Calculated properties

Calculations on an N atom (bonded to 2 H and C, and to Al of the surface) of intact adsorbed aniline on amorphous Al2O3 with 7.2 OH groups/nm² (coverage 0.90 × 10¹⁴ cm⁻²) with r²SCAN on r²SCAN+rVV10 geometries (remark: one small patch, and a learned potential made the glass; the surface is metastable, as it has a lower form) yield a net Bader charge of the nitrogen atom in the ground state of -1.35 e, a QTAIM charge of N in the presence of the core hole, including the hole's charge of -1.29 e and a Bader electrons gained by the adsorbate upon core-hole creation (overestimates the charge transfer) of 0.11. Calculations on La-P co-doped m-HfO2 (P21/c), 9.38 cat% La and 9.38 cat% P (unstressed, disorder represented by a single Hf26La3P3O64 quasirandom cell) with DFT (LDA) (remark: not checked against measurements) yield a shortest pseudocubic lattice parameter of 5.107 Å, a b_pc (a_pc ≤ b_pc ≤ c_pc) of 5.168 Å and a length of the longest pseudocubic cell edge of 5.291 Å.